tetragonal AgNbO4Zn in I-4, #82
functional: DFT-HSE06
density: 4.627 g/cm³
mean distance to the nearest neighbour: 1.938 Å
lattice constant a: 5.224 Å
lattice constant c: 8.684 Å
mean distance from the Nb site to its 4 nearest neighbours: 1.842 Å

Pt3AgCd2 in P4/mmm
functional: DFT-r2SCAN
density: 15.12 g/cm³
mean distance to the nearest neighbour: 2.846 Å
lattice constant a: 2.924 Å
lattice constant c: 11.79 Å
mean distance from the Cd site to its 12 nearest neighbours: 2.878 Å